Simulation summary

amorphous In-Ga-Zn oxide (In:Ga:Zn = 1:4:1), O atom (bonded to 1 In and 2 Ga; 3.37 Å from the defect) at an O vacancy (charge +2; the missing O was bonded to 3 Ga; nearest metals Ga at 1.6 Å, Ga at 2.3 Å, Ga at 3.0 Å, Ga at 3.2 Å and Ga at 3.3 Å) by LAK on r²SCAN geometries (remark: such values missed their lab check; a learned potential made the glass; includes a lasting rearrangement of the glass) => C_Q (e²qQ/h) of ¹⁷O 3.81 MHz
a-InZnO (In:Zn = 2:1), O atom (bonded to 3 In and 1 Zn; 3.81 Å from the defect) at interstitial H (charge -1; as a hydroxyl; nearest metals In at 2.4 Å, In at 2.7 Å, In at 2.7 Å, In at 3.3 Å and In at 3.4 Å) by r2SCAN (remark: such values missed their lab check; a learned potential made the glass; it may ionize in a larger cell; metals trap two of the electrons, and in HSE06 such forms are almost never as stable as charge +1) => C_Q (e²qQ/h) of ¹⁷O -2.19 MHz, electric-field-gradient (EFG) asymmetry η 0.30